Computed values

LDA gives gadolinium- and germanium-doped Pca2_1 Hf0.5Zr0.5O2 with the two dopants on 6.25% and 3.12% of the cation sites respectively and 1.56% of the O sites vacant for charge compensation (stress-free, one Zr15Hf14Gd2GeO63 SQS, homogeneous ferroelectric reversal, oxygen shifting across the cation planes via the Pbcm phase) (remark: not checked against measurements) a switching barrier E_b of 134.6 meV per formula unit, an energy offset of the reversed-polarization state from the starting state, without dopant migration of 9.0 meV per formula unit and a half of the polarisation reversal 2P_s along the c-axis of 69.4 μC/cm². r²SCAN predicts that wurtzite Al0.75Sc0.25N with 4.17% Mg and 4.17% Hf on the cation sublattice (unstressed single-domain crystal, disorder represented by a single Al32Sc12Hf2Mg2N48 quasirandom cell) (remark: not checked against measurements) has an e33 of 2.30 C/m2, an e31 of -0.69 C/m2, an e15 of -0.26 C/m2 and a piezoelectric modulus e31,f of a laterally clamped film of -1.98 C/m2. a collision-limit estimate on CCSD(T)//PBE0-D3(BJ) predicts that the gas-phase reaction Y(OiPr)3 → Y(OiPr)2 + OiPr (remark: not checked against measurements) has a log10 of an upper bound on the high-pressure rate constant in s⁻¹ at 200 °C of -33.5, a log10 of an upper bound on the high-pressure rate constant in s⁻¹ at 300 °C of -24.4 and a log10 of an upper bound on the high-pressure rate constant in s⁻¹ at 400 °C of -17.9. r2SCAN + transition-state theory with a kT/h prefactor predicts that a threefold-coordinated Si atom with one dangling bond and three Si neighbours, near the interface between Al2O3 and Si(001) (0.5 Å into the Si from interface 2, the lower (001) face of Si against Al2O3, total charge +1, reaction: Si-H + H on an anion → bare Si + H2) (remark: one path at one site in one model; the same calculation in HSE06 missed its lab check) has a log10 of the forward rate constant (s⁻¹) from the ZPE-corrected barrier at 125 °C of -8.5, a log10 of the forward rate constant (s⁻¹) from the ZPE-corrected barrier at 400 °C of 0.5, a common logarithm of the zero-point-corrected back-reaction rate in s⁻¹ at 125 °C of 9.9 and a common logarithm of the zero-point-corrected back-reaction rate in s⁻¹ at 400 °C of 11.3. r2SCAN on r2SCAN+rVV10 geometries predicts that the 180° domain wall on (10-10) in wurtzite Al0.083In0.917N (the zigzag inversion boundary IDB*, one random arrangement of 216 sites) (remark: not checked against measurements) has a σ_DW of 231 mJ/m² and a mean domain-wall motion barrier (rigid planar wall, one step) of 409 mJ/m². transition-state theory on rev-vdW-DF2//r2SCAN+rVV10 gives the reaction Hf(NMe2)4 → HfC8H24N4(H)* (in which the surface's O-H bond parts, with what it took from the surface in brackets; Hf(NMe2)4 = tetrakis(dimethylamido)hafnium) at a full inhibitor layer of 1,2,4-triazole (bound by triazole + OH* → C2H2N3* + H2O; 4.2 per nm²), less one molecule per cell, on a-HfO2 slab with 6.7 surface OH per nm² (lateral cell area 1.19 nm², under 10 Pa of gas) (remark: not checked against measurements; one patch of a glass that a learned potential made; with estimated vibrations) a log10(r_fwd / s⁻¹) per site at 250 °C, reverse reaction neglected of 4.1. r2SCAN+rVV10 gives wurtzite GaN with 8.33% Ca and 8.33% Si on the cation sublattice ((0001) film, equibiaxial strain +2%, one SQS realization (Ga40Ca4Si4N48), single polarization domain) a clamped-ion piezoelectric constant e33 of -0.73 C/m2, an internal-relaxation part of the piezoelectric stress coefficient e33 of 1.86 C/m2 and a frozen-ion elastic constant C33 of 409 GPa. rev-vdW-DF2//r2SCAN+rVV10 predicts that the etch step *TiBr + *Br → TiBr2(g) (the Ti is an adatom, and takes Br from the terrace) on Ti(0001) with 3.4 Br per nm² on its terrace (1.19 nm² cell) (remark: not checked against measurements; a higher saddle may lie on the way; its electronic state is in doubt; r2SCAN+rVV10's magnetism here may be an artefact; the open-shell product is less sure) has a maximum energy climb along the path through desorption, from any state to a later one of 5.16 eV. r2SCAN ΔSCF on r2SCAN+rVV10 geometries gives an N atom (in C6H16NSi; bonded to 2 C and Si; accepting an H bond from O) of reacted SiH3(NiPr2) (split into C6H16NSi (on O) and H (on Si)) on amorphous SiO2 surface with OH at an areal density of 4.1 nm⁻² (surface coverage 0.69 nm⁻²) (remark: its lab check passed, but had no case like this; one small patch, and a learned potential made the glass; the surface is metastable, as it has a lower form; other products may be lower) a N 1s binding energy (referenced to the vacuum level of the adsorbate-free surface, calibrated to one measured line) of 404.29 eV. r²SCAN gives an O atom (bonded to 2 In, 1 Ga and 1 Zn; 2.27 Å from the defect) at interstitial H (charge +1; as a hydroxyl; nearest metals In at 2.3 Å, In at 2.5 Å, In at 2.6 Å, Ga at 2.6 Å and In at 3.2 Å) in amorphous In-Ga-Zn oxide (In:Ga:Zn = 5:1:3) (remark: such values missed their lab check; a learned potential made the glass) a nuclear quadrupole coupling constant C_Q of ¹⁷O of -3.74 MHz and a quadrupolar asymmetry of 0.53. ωB97M-V//ωB97X-D3(BJ) gives gaseous CH3N(CH2)NH2 (remark: not checked against measurements) an IE_ad of 5.60 eV. HSE gives Y5Ni2Bi (I4/mcm) (r2SCAN structure) a G/A (ballistic) across (001) of 0.217 ×10¹⁵ S/m², a G/A (ballistic) across (100) of 0.235 ×10¹⁵ S/m², a G/A (ballistic) across (110) of 0.222 ×10¹⁵ S/m², a G/A (ballistic) across (101) of 0.238 ×10¹⁵ S/m² and a G/A (ballistic) across (111) of 0.229 ×10¹⁵ S/m². ωB97M-V/C-PCM//B3LYP-D4 gives Si–C bond cleavage by aqueous F⁻ in the low-k organosilicate cluster model Si(CH3)2(OH)-CH3 (microsolvated by 3 additional H2O, c(etchant) = 1 mol/L, direct path without an adduct) (remark: this method missed its lab check) a ΔG‡ at 25 °C (maximum rise in G from the reactants or any prior minimum) of 167.1 kJ mol⁻¹ and a base-10 logarithm of the per-bond Eyring rate in s⁻¹ at 25 °C and an etchant concentration of 1 mol L⁻¹ of -16.5. rev-vdW-DF2 predicts that an ordered monolayer of the alcohol C18H38O (R-OH → RO* + ½ H2, R = octadecyl) on bare Cu(111) substrate (5.21 × 10¹⁴ molecules/cm², 2 per cell) (remark: this kind of calculation missed its lab check; such tilts were far too large) has a mean tilt angle θ of the tails relative to the surface normal of 31 deg. scalar-relativistic r2SCAN predicts that the C–Sr pair (neutral atoms, isolated) (lowest state identified, spin-unrestricted SCF) has an expectation value of the total spin-squared operator S² at r = 0.125 Å of 2.00, an expectation value of the total spin-squared operator S² at r = 0.15 Å of 2.00, an expectation value of the total spin-squared operator S² at r = 0.2 Å of 2.00, an expectation value of the total spin-squared operator S² at r = 0.25 Å of 2.00, an expectation value of the total spin-squared operator S² at r = 0.3 Å of 2.00 and an expectation value of the total spin-squared operator S² at r = 0.35 Å of 2.00. HSE predicts that an O atom (bonded to 1 H at 0.98 Å and 2 In at 2.05 to 2.15 Å; bonded to the added H; 2.9 Å into the amorphous In2O3 from the interface) at an O vacancy with added 2 H (charge +4; 0.3 Å into the amorphous In2O3 from the interface) in a stack of HfO2 on In2O3 (both amorphous) (remark: one small model of the interface; includes a wider rearrangement of the stack; atoms move off their sites; the passivant doesn't stay bonded at the defect) has an IAO partial charge on O in the ground state of -0.76 e. r2SCAN-D4//ωB97X-D3(BJ) gives gaseous CF2ClCF2Cl (name: 1,2-dichlorotetrafluoroethane) (remark: this method's mean absolute error is over its lab check's limit) a VIE of 11.63 eV. r²SCAN gives an O vacancy in an W(110)-electrode stack of amorphous HfO2 holding 6.2 more O per nm² (in amorphous HfO2, 5.6 Å from the outermost electrode layer at interface 2, site with 4 Hf nearest neighbours, areal density 8.8×10¹³ cm⁻²) (remark: one site in one model; only metastable here; not checked against measurements) an E_f at the electrode's E_F (O2 molecule reference) of 5.99 eV, an O scavenging energy, site to electrode interstitial (negative if favorable) of 6.06 eV and a ΔE for O transfer from this site to the nearest interface (negative = exothermic) of 1.66 eV. rev-vdW-DF2 predicts that atomic Sc adsorbed on Al/Sc-terminated Al3Sc(111) precovered with 12.1 N per nm² (simulation cell of 1.16 nm² in the surface plane) (remark: this method missed its lab check on clean surfaces; the surface itself rearranges; the layer rearranges into a higher form than its reference, and a lower one may exist; the layer has a lower arrangement that the search missed; may include a further rebuilding of the surface) has a formation energy referenced to solid Sc of -2.08 eV and a ΔE_ads relative to the clean surface (positive = weaker adsorption) of -2.51 eV. HSE06 on r2SCAN geometries gives an O atom (bonded to 3 Ga; 3.25 Å from the defect) at interstitial H (charge +1; as a hydroxyl; nearest metals Ga at 2.4 Å, Ga at 2.6 Å, Ga at 2.6 Å, Ga at 2.8 Å and Ga at 3.4 Å) in amorphous gallium zinc oxide with an atomic Ga:Zn ratio of 5:1 (remark: such values missed their lab check; a learned potential made the glass; includes a lasting rearrangement of the glass) a nuclear quadrupole coupling constant C_Q of ¹⁷O of 4.49 MHz. ωB97M-V without VV10//ωB97X-D3(BJ) gives gaseous InEt2Cl (name: chlorodiethylindium) (remark: not checked against measurements) a mean electronic polarisability at zero frequency of 15.3 Å3. HSE06 on r2SCAN geometries predicts that an O atom (neighbours Ga at 1.84 Å (which has 4 O), In at 2.17 Å (5 O), In at 2.25 Å (5 O), In at 2.42 Å (5 O); 3.09 Å from the defect) at an O vacancy (charge +1; the missing O was bonded to 4 In; nearest metals In at 2.0 Å, In at 2.2 Å, In at 2.3 Å, In at 3.0 Å and Ga at 3.2 Å) in amorphous indium gallium oxide with an atomic In:Ga ratio of 3:1 (remark: a learned potential made the glass; it may ionize in a larger cell; this form is never the stable one in HSE06) has a s-orbital spin population in the atom's PAW sphere of 0.010 electrons and an on-site p spin magnetisation within the PAW radius of 0.048 electrons. HSE06 ΔSCF on r2SCAN+rVV10 geometries gives an N atom (in C6H18HfN3; bonded to 2 C and Hf) of the adsorbed product of the step O-H* + Hf(NMe2)4 → O-Hf(NMe2)3* + HNMe2 on hydroxylated m-ZrO2(-111) at a bridging OH coverage of 4.5 nm⁻² (surface coverage 0.75 nm⁻²) (remark: not checked against measurements; the product may have lower forms) a N 1s XPS chemical shift vs. N bonded to 2 C and one Hf in gaseous tetrakis(dimethylamido)hafnium of -0.74 eV. DD-r2SCAN predicts that Ir_{i} in β-Si3N4 (N↑ − N↓ equivalent to 2 μB at q = +1 and 1 μB at q = 0) (remark: from an extrapolated curve; such barriers missed their lab check, and real ones can be far lower) has a classical hole capture barrier at charge 0 from the configuration coordinate diagram of 1.32 eV.